Simulation summary

crystal & space group & case & functional & remark & engineering shear strain at the peak stress [%] \\
\hline
nickel germanide & #62 & MnP structure with b < a < c, sheared on the (101) plane in the [010] direction, remaining stresses relaxed to zero & PBEsol & not checked against measurements; the functionals may not fail in the same way & 10.5 \\
NiSi2 & Fm-3m & fluorite-type structure, in shear on (001) along [100], other stresses relaxed & r2SCAN & not checked against measurements & 24.5 \\
beryllia & #186 & wurtzite phase, under pure shear stress on the (0001) plane in the [1-100] direction & RPBE & not checked against measurements & 29.8 \\
BAs & F-43m & in shear on (001) along [110], other stresses relaxed & PBEsol & not checked against measurements & 28 \\